Calculations on CrVC [P2_12_12] with DFT-r2SCAN yield a density of 6.21 g/cm³, an energy above competing phases of 128 meV/atom, a cohesive energy of 5.53 eV/atom and a states at Fermi level of 0.59 per eV per atom.
With DFT-r2SCAN, we obtain for monoclinic Cr3Te4 a density of 6.31 g/cm³, an energy above competing phases of -14 meV/atom, a cohesive energy of 3.25 eV/atom and a states at Fermi level of 0.32 per eV per atom.
Calculations on SrPd2Ga2 [P4/nmm] with DFT-r2SCAN yield a density of 7.33 g/cm³, an energy above competing phases of 19 meV/atom, a cohesive energy of 3.89 eV/atom and a states at Fermi level of 0.48 per eV per atom.
Calculations on CeNa2O3 [C2/c] with DFT-r2SCAN yield a density of 4.55 g/cm³, an energy above competing phases of -75 meV/atom and a cohesive energy of 5.11 eV/atom.
With DFT-r2SCAN, we obtain for Cu2ZnSiTe4 [I-4] a density of 5.71 g/cm³ and a cohesive energy of 3.11 eV/atom. In experiments on Cu2ZnSiTe4 (tetragonal), the density is 5.795 g/cm³ (from X-ray cell).
Calculations on InLiK2As2 [Cmce] with DFT-r2SCAN yield a density of 3.61 g/cm³, an energy above competing phases of -73 meV/atom and a cohesive energy of 2.63 eV/atom.
Calculations on AuCuS3 [C2/c] with DFT-r2SCAN yield a density of 5.47 g/cm³, an energy above competing phases of 174 meV/atom, a cohesive energy of 3.23 eV/atom and a states at Fermi level of 0.11 per eV per atom.
Calculations on Y2CaTe3 [P-3m1] with r2SCAN+rVV10 yield a density of 5.58 g/cm³, an energy above competing phases of 19 meV/atom, a cohesive energy of 4.74 eV/atom and a states at Fermi level of 0.389 per eV per atom.